Computed values

According to EAM (force field), a WCo2Pt(100) slab (space group I-4m2) (3.7 Å film) has a surface energy of 2.45 J/m2. According to PBEsol, a substitutional sodium dopant in diamond cubic tin (1 in 32) has a DOS within ~0.4 eV of E_F of 0.303 states/eV per atom. According to MACE-MPA-0 (machine-learned potential), MgNi2Te3 (space group P6322) has a Debye temperature from elastic wave velocities of 208.1 K. At the MGGAC level, a neutral zinc antisite on the calcium site (9-fold site) in Ca3Ni2Zn2Sb4 (space group P-3m1) (33-atom cell) shows a DOS within ~0.4 eV of E_F of 0.499 states/eV per atom. At the HISS level, a neutral Pt-on-Mg antisite in Mg2PtPd3 (space group Cmmm) (36-atom cell) shows a DOS within ~0.4 eV of E_F of 0.305 states/eV per atom. According to r2SCAN, Mg2HgZnS4 (space group I-42m) has a reciprocal of the direction-averaged inverse hole effective mass of 0.502 m_0. At the PBEsol level, an YHfSb(001) slab (space group P4/nmm) (8.1 Å film) shows a theoretical E_gap of 0.00 eV. According to optB88-vdW, IrRh2 (space group I41/amd) (remark: doubtful: it includes the strain energy of another functional's geometry) has a formation energy of 0.00 eV/atom. At the PBEsol level, a Ba2N2F(010) slab (space group C2/c) (6.2 Å film) shows a surface energy of 0.63 J/m2. According to PBEsol, a Li2NiIn(110) slab (space group F-43m) (8.7 Å film) has a DOS within ~0.2 eV of E_F of 0.550 states/eV per atom. According to HSE06, a neutral silicon-site vacancy in Zr6FeSi2 (space group P31m) (27-atom cell) has a DOS within ~0.4 eV of E_F of 0.828 states/eV per atom. According to HSE06+D3, GeRhTe3 (space group R-3) has a theoretical E_gap of 0.86 eV. At the r2SCAN+rVV10 level, a Cs2Ni3S4(110) slab (space group Fmmm) (5.0 Å film) (remark: doubtful: the cells may differ in a second way, such as a distortion that only some of them made, so their differences needn't come from the stated change) shows an IP of 2.96 eV. At the HSE06 level, SrCaHgP2 (space group Cmc21) shows an average volume per atom of 24.9 A^3/atom. At the r2SCAN level, a FeCo3Ni4(11-20) slab (space group R3m) (4.9 Å film) shows a DOS within ~0.2 eV of E_F of 0.880 states/eV per atom, a spin polarisation of the electronic states near the Fermi level of -57.18 % and a maximum atom-resolved spin moment of 3.260 μB. According to LDA, a 2D form of ordered HfS0.5Se1.5 (space group P2/m) (2 layers) has a CBM depth below vacuum of 5.39 eV.